Simulation summary

Cu2 S4 Si1 Tl2 (Ibam, no. 72)
functional: r²SCAN+rVV10
ΔH_f: -0.6 eV/atom

Cu1 S5 Sn1 Ta1 (P21/m, no. 11)
functional: DFT-r2SCAN
vertical energy spacing from the valence band edge to the next band below: 0.35 eV
smallest energy separation to the next band among states near the valence band maximum: 0.24 eV
maximum-to-minimum intralayer m_h* ratio: 18.6
m_h* (lightest in-plane direction): 0.45 m_0

TcRuAl2 (P4/mmm)
functional: DFT-PBEsol
net magnetic moment μ: 0.0 μB/atom

SrCuSi (P-6m2)
functional: DFT-r2SCAN
calculated density: 4.39 g cm⁻³
energy relative to competing phases: 26 meV atom⁻¹
cohesive energy E_c: 3.83 eV/atom
DOS(E_F): 0.50 per eV per atom

Al1 Cu1 Lu1 (P-62m, no. 189)
functional: DFT-r2SCAN
computed energy band gap: 0.0 eV

Ca1 Ni2 Pt3 (P6/mmm, no. 191)
functional: DFT-r2SCAN
r.m.s. velocity on the Fermi surface: 3.96 10⁵ m/s
ω_p↑² − ω_p↓² (↑ majority spin, ↓ minority spin): 0.0 eV²

Ac1 Si1 Tc1 (P4/nmm, no. 129)
functional: DFT-r2SCAN
net magnetic moment μ: 0.0 μB/atom

cubic germanium monotelluride (Fm-3m, no. 225)
functional: r²SCAN+rVV10
net magnetic moment μ: 0.0 μB/atom